First-principles data

We ran PBEsol on r²SCAN+rVV10 geometries on a free-standing (111) film of 6 cation layers cut from polar orthorhombic (Pca21) HfO2 (polar axis c, 1×2 cell, with 2 × (OH⁻ added on the positive face and H⁺ added on the negative face), doped with 2 Al for Hf and 1 O vacancy per 90 Å² cell, dopants in the outermost cation layer at the polarization's negative face) (remark: not checked against measurements; includes a lasting rearrangement of the host) and found that its ΔE_sol vs. corundum and monoclinic HfO₂ is 0.473 eV per Al.